Simulation summary

| Compound | Space group | Case | Method | Remark | Result |
|---|---|---|---|---|---|
| amorphous mixed oxide of indium, gallium and zinc in the atomic proportions 2:3:1 | - | O atom (of those within 4 Å) whose 1s level changes most at an O vacancy holding two H (charge 0) | r2SCAN ΔSCF | not checked against measurements; a learned potential made the glass; some sites include a lasting rearrangement of the glass | mean O 1s core-level binding-energy shift over 8 sites (relative to the O mean in the defect-free film) -0.14 eV; minimum ΔEB(O 1s) over 8 sites, referenced to the mean for O in the defect-free film -1.12 eV; Eb(O 1s, highest of 8 sites) − Eb(O 1s, defect-free film mean) 0.30 eV; dispersion (1 s.d.) of oxygen 1s core-level shifts among 8 sites 0.44 eV |
| HfO2 (monoclinic, (001) orientation) on SiO2 (amorphous) | - | O atom (bonded to 4 Hf at 2.08 to 2.22 Å; 2.6 Å from the defect's centre; 2.4 Å into the monoclinic HfO2 from the interface) at an O vacancy (charge -2; 3.4 Å into the monoclinic HfO2 from the interface) in a stack | PBEsol ΔSCF on HSE06 geometries | atoms' shifts narrowly missed their lab check; one small model of the interface | O 1s core-level shift relative to the same atom in the defect-free structure -0.46 eV; initial-state part of the defect-induced O 1s BE shift (same atom, with vs. without the defect) -0.35 eV; final-state contribution to the O 1s core-level shift relative to the same atom without the defect -0.11 eV |
| a-GaZnO (Ga:Zn = 2:1) | - | O atom (of a hydroxyl; neighbours Ga at 1.89 Å (which has 4 O), Zn at 2.15 Å (4 O), Zn at 2.15 Å (5 O); H at 0.977 Å; 0.98 Å from the defect) at interstitial H (charge +1; as a hydroxyl; nearest metals Ga at 2.3 Å, Zn at 2.6 Å, Zn at 2.6 Å, Ga at 3.1 Å and Zn at 3.1 Å) | LAK ΔSCF on r2SCAN geometries | a learned potential made the glass; without the cell's charged background, about 0.2 eV higher per unit of positive charge | core-electron binding energy shift ΔCEBE of O 1s from the O mean in the defect-free film 1.91 eV |
| a-Al2O3 on (-201)-oriented β-Ga2O3 | - | O atom (bonded to 3 Al at 1.78 to 1.93 Å; 2.3 Å from the defect's centre; 4.3 Å into the amorphous Al2O3 from the interface) at an O vacancy (charge 0; 2.6 Å into the amorphous Al2O3 from the interface) in a stack | PBEsol ΔSCF on HSE06 geometries | atoms' shifts narrowly missed their lab check; one small model of the interface; the glass has partly ordered | O 1s core-level shift relative to the same atom in the defect-free structure 0.15 eV; initial-state part of the defect-induced O 1s BE shift (same atom, with vs. without the defect) 0.44 eV; final-state contribution to the O 1s core-level shift relative to the same atom without the defect -0.29 eV |
| Al2O3 on In3GaZn2O8 (both amorphous) | - | O atom (bonded to 1 Ga at 1.85 Å, 1 Zn at 1.89 Å and 1 In at 2.19 Å; 3.6 Å from the defect's centre; 1.7 Å into the amorphous In3GaZn2O8 from the interface) at an In vacancy with added H (charge -2; 2.3 Å into the amorphous In3GaZn2O8 from the interface) in a stack | PBEsol ΔSCF on HSE06 geometries | atoms' shifts narrowly missed their lab check; one small model of the interface; includes a wider rearrangement of the stack; atoms move off their sites | O 1s binding energy shift relative to the average inside the defect-free amorphous In3GaZn2O8 -0.52 eV; initial-state contribution to the O 1s core-level shift relative to the mean line position inside defect-free amorphous In3GaZn2O8 -0.81 eV; O 1s binding energy shift arising from final-state effects, relative to the average line inside the amorphous In3GaZn2O8 in the absence of the defect 0.29 eV |
| clean (10-10)-oriented GaN surface | - | O atom (bonded to C and Al, and to Ga of the surface) of intact adsorbed AlMe2(OiPr), coverage 1.01 per nm² | r2SCAN ΔSCF on r2SCAN+rVV10 geometries | not checked against measurements; at best metastable, as a reacted form is lower | O 1s core-electron binding energy shift (ΔCEBE) from O bonded to both C and Al in an isolated (CH3)2AlOCH(CH3)2 molecule -0.07 eV; initial-state part of the O 1s shift (relative to O bonded to C and Al in gaseous AlMe2(OiPr)) 1.52 eV; final-state (screening) part of the O 1s shift (relative to O bonded to C and Al in gaseous AlMe2(OiPr)) -1.59 eV |
| amorphous mixed oxide of indium, gallium and zinc in the atomic proportions 1:2:1 | - | O atom (of a hydroxyl; neighbours Zn at 1.95 Å (which has 4 O), Zn at 1.95 Å (4 O), In at 2.64 Å (4 O); H at 0.979 Å; 0.98 Å from the defect) at interstitial H (charge -1; as a hydroxyl; nearest metals Zn at 2.3 Å, Zn at 2.4 Å, Ga at 2.6 Å, Zn at 2.8 Å and Ga at 3.1 Å) | LAK ΔSCF on r2SCAN geometries | a learned potential made the glass; metals trap two of the electrons, and in HSE06 such forms are almost never as stable as charge +1; without the cell's charged background, about 0.2 eV higher per unit of positive charge | core-electron binding energy shift ΔCEBE of O 1s from the O mean in the defect-free film 0.61 eV |
| a-InGaO (In:Ga = 1:2) | - | O atom (neighbours In at 2.05 Å (which has 6 O), In at 2.19 Å (5 O), In at 2.21 Å (6 O); 3.93 Å from the defect) at an O vacancy holding one H (charge -1; as H on metal; the missing O was bonded to 1 In and 2 Ga; nearest metals Ga at 1.7 Å, Ga at 1.9 Å, In at 2.2 Å, In at 3.2 Å and Ga at 3.5 Å) | HSE06 ΔSCF on r2SCAN geometries | not checked against measurements; a learned potential made the glass; the structure isn't a minimum in HSE06; metals trap two of the electrons, and in HSE06 such forms are almost never as stable as charge +1; without the cell's charged background, about 0.2 eV higher per unit of positive charge | core-electron binding energy shift ΔCEBE of O 1s from the O mean in the defect-free film -1.13 eV |
| ZrO2 on Al2O3 (both amorphous) | - | O atom (bonded to 4 Al at 1.78 to 2.16 Å; 4.9 Å from the defect's centre; 3.3 Å into the amorphous Al2O3 from the interface) at interstitial H (charge +1; 1.8 Å into the amorphous Al2O3 from the interface) in a stack | HSE06 ΔSCF | atoms' shifts narrowly missed their lab check; one small model of the interface; includes this model's interface dipole | O 1s binding energy shift relative to the average inside the defect-free amorphous ZrO2 1.50 eV |
| amorphous mixed oxide of indium, gallium and zinc in the atomic proportions 4:1:1 | - | O atom (neighbours In at 2.10 Å (which has 4 O), In at 2.11 Å (5 O), In at 2.11 Å (5 O); 2.68 Å from the defect) at an O vacancy holding one H (charge -1; as H on metal; the missing O was bonded to 4 In; nearest metals In at 1.8 Å, In at 2.1 Å, In at 2.5 Å, In at 2.5 Å and Ga at 3.4 Å) | r2SCAN ΔSCF | not checked against measurements; a learned potential made the glass; it may ionize in a larger cell; metals trap two of the electrons, and in HSE06 such forms are almost never as stable as charge +1; without the cell's charged background, about 0.2 eV higher per unit of positive charge | core-electron binding energy shift ΔCEBE of O 1s from the O mean in the defect-free film -0.38 eV |
| monoclinic hafnium oxide | No. 14 | Ca_Hf–S_O pair, charge +2, on the O site with 3 Hf at 2.04 to 2.14 Å, atom: O with 1 S at 1.65 Å, 2 Hf at 2.09 to 2.48 Å and 1 Ca at 2.32 Å, 1.6 Å from the defect | r2SCAN ΔSCF | such values missed their lab check | oxygen 1s core-electron binding energy minus its value at the same site in the defect-free lattice 2.47 eV; O 1s core-level binding energy shift relative to the average over O sites in the perfect crystal 2.23 eV; initial-state term of ΔEB(O 1s) (defective minus perfect crystal, same site) 2.51 eV; final-state contribution to the O 1s core-level shift relative to the same site in the perfect crystal -0.04 eV |
| a-InGaO (In:Ga = 1:5) | - | O atom (neighbours Ga at 1.80 Å (which has 4 O), Ga at 1.84 Å (3 O); 3.26 Å from the defect) at an O vacancy holding one H (charge -1; as H on metal; the missing O was bonded to 1 In and 2 Ga; nearest metals Ga at 1.8 Å, In at 2.1 Å, Ga at 2.1 Å, Ga at 3.4 Å and Ga at 3.6 Å) | LAK ΔSCF on r2SCAN geometries | not checked against measurements; a learned potential made the glass; metals trap two of the electrons, and in HSE06 such forms are almost never as stable as charge +1; without the cell's charged background, about 0.2 eV higher per unit of positive charge | core-electron binding energy shift ΔCEBE of O 1s from the O mean in the defect-free film -1.42 eV |
| amorphous Ga-Zn oxide (Ga:Zn = 5:1) | - | O atom (of a hydroxyl; neighbours Ga at 1.85 Å (which has 4 O), Zn at 2.12 Å (4 O); H at 0.982 Å; 0.98 Å from the defect) at interstitial H (charge +1; as a hydroxyl; nearest metals Ga at 2.3 Å, Zn at 2.4 Å, Zn at 2.8 Å, Ga at 3.0 Å and Ga at 3.3 Å) | r2SCAN ΔSCF | a learned potential made the glass; without the cell's charged background, about 0.2 eV higher per unit of positive charge | core-electron binding energy shift ΔCEBE of O 1s from the O mean in the defect-free film 1.09 eV |
| SiO2 on Si(110) | - | O atom (bonded to 1 Si at 1.60 Å and 1 Sb at 1.94 Å with an angle of 149°; bonded to the added Sb; 1.9 Å into the amorphous SiO2 from the interface) at a Si dangling bond (backed by two O and one Si) with Sb in place of the Si (charge 0; 1.7 Å into the amorphous SiO2 from the interface) in a stack | r2SCAN ΔSCF on HSE06 geometries | atoms' shifts narrowly missed their lab check; one small model of the interface | O 1s core-level shift relative to the same atom in the defect-free structure -0.96 eV |
| amorphous HfO2 film with TaN(001) top and bottom electrodes and 4.8 × 10¹⁴ cm⁻² of extra oxygen | - | added O atom (bonded to 4 Ta at 1.99 to 2.07 Å; 3.2 Å into the electrode from the electrode's outer plane) at interstitial O (3.2 Å into the electrode from the electrode's outer plane) in a stack | LAK ΔSCF on r2SCAN geometries | atoms' shifts narrowly missed their lab check; one small model of the interface; the stack has a lower, rebuilt form; includes a wider rearrangement of the stack; the shift's zero is unsure by a few tenths of an eV; includes this model's interface dipole | shift in the oxygen 1s core-electron binding energy from its mean between 3 and 5.5 Å from the metal in defect-free amorphous HfO2 0.27 eV |
| beta-gallium oxide | - | Ni_Ga defect, charge +1, on the Ga site with 6 O at 1.94 to 2.07 Å, atom: O with 2 Ga at 1.88 to 1.99 Å and 1 Ni at 1.89 Å, 1.9 Å from the defect | r2SCAN ΔSCF | such values missed their lab check; less sure, as charge may have moved towards the hole | oxygen 1s core-electron binding energy minus its value at the same site in the defect-free lattice 0.41 eV; O 1s core-level binding energy shift relative to the average over O sites in the perfect crystal 0.19 eV; final-state contribution to the O 1s core-level shift relative to the same site in the perfect crystal -0.71 eV |